Simulation summary

Task: estimate the r2SCAN result for Li2TiTeO6 (R-3).
Answer: energy of formation -2.17 eV per atom

Q: What does r²SCAN+rVV10 give for VMn (Pm3̄m)?
A: The energy of formation is -0.23 eV per atom.

Q: What does r2SCAN give for Si₇P₆S₂ (P2/m)?
A: The energy of formation is -0.28 eV per atom.

Task: estimate the r2SCAN result for Zr₂Ga₆H (Amm2).
Answer: energy of formation -0.40 eV per atom

Task: estimate the r²SCAN+rVV10 result for Ba2AcPb (Fm-3m).
Answer: energy of formation -0.12 eV per atom

Q: What does r2SCAN give for MgRhP (Pnma)?
A: The energy of formation is -0.80 eV per atom.

Task: estimate the r²SCAN+rVV10 result for AcBO₃ (P2₁/m).
Answer: energy of formation -3.39 eV per atom

Q: What does r2SCAN give for YAlSi₂ (P3̄m1)?
A: The energy of formation is -0.49 eV per atom.

Q: What does r2SCAN give for TbRuSi (P4/nmm)?
A: The energy of formation is -0.89 eV per atom.

Task: estimate the PBEsol result for BaGeSi₃O₉ (P6̄c2).
Answer: energy of formation -2.71 eV per atom

Q: What does r2SCAN give for Pd₆Si₂P (P6̄2m)?
A: The energy of formation is -0.61 eV per atom.

Q: What does r²SCAN+U give for Sr2CuFeO6 (Fm-3m)?
A: The energy of formation is -1.92 eV per atom.

Task: estimate the r2SCAN result for Ti₃Hg₄C₂ (R3̄m).
Answer: energy of formation -0.53 eV per atom

Q: What does r2SCAN give for La₂NH (R3̄m)?
A: The energy of formation is -1.04 eV per atom.

Q: What does r²SCAN+rVV10 give for LaIr (P4/mmm)?
A: The energy of formation is -0.60 eV per atom.

Task: estimate the r²SCAN+rVV10 result for lithium metaplumbate (Li₂PbO₃) (C2/c).
Answer: energy of formation -1.63 eV per atom